DFT results

r²SCAN+rVV10 run on H₃Sn₂PCO₃Cl₂ (space group P-1), Ge_P center, sublattice concentration 1/4 finished: total spin moment per cell = 1.001 μB, largest local spin magnetic moment μ_spin = 0.338 μB
DFT-LDA run on CHfTeZr (space group P-3m1) finished: DOS near E_F (about ±0.4 eV) = 0.266 states/eV per atom
HSE06 hybrid DFT run on CoTaTe₅ (space group Cmcm), sheet, thickness of 2 layers finished: calculated band gap = 0.00 eV
DD-RSH-CAM run on Ge₂LuO₇Y (space group C2), neutral V_Ge center, 33-atom simulation cell finished: calculated highest occupied to lowest unoccupied eigenvalue gap = 4.665 eV, total spin moment per cell = 4 μB, largest local spin magnetic moment μ_spin = 0.994 μB
r²SCAN+rVV10 run on La₂Pt₅Zn₅ (space group Pmmm), Ag_Pt center (next to 6 Zn), sublattice concentration 1/10 finished: substitutional energy = 1.22 eV
HSE06 hybrid DFT run on Ba₃Mg₂Zn (space group P4/mmm) (remark: doubtful: it includes the strain energy of another functional's geometry) finished: ΔE_f = -0.09 eV per atom
MS-PBEl run on Sb₈Se₃ (space group C2/m) finished: DOS near E_F (about ±0.4 eV) = 0.172 states/eV per atom
HSE06+D3 run on NiPdPt₂S₈ (space group C2/m) finished: average volume per atom = 19.1 Å³/atom
DD-r²SCANH run on InSO3H (space group P-1) finished: calculated band gap = 4.18 eV
r²SCAN0 run on AsGe₂Mg₂PSb₂ (space group C2) finished: calculated band gap = 1.92 eV
HSE06 hybrid DFT run on (0001)-oriented Pd₃V surface (space group P6₃/mmc), 4.4 Å thick film (remark: doubtful: it includes the strain energy of another functional's geometry) finished: surface energy σ = 1.29 J m⁻²
r²SCAN+D3(BJ)-ATM run on Pd₂Se₃Sn (space group P-3) finished: DOS near E_F (about ±0.4 eV) = 0.485 states/eV per atom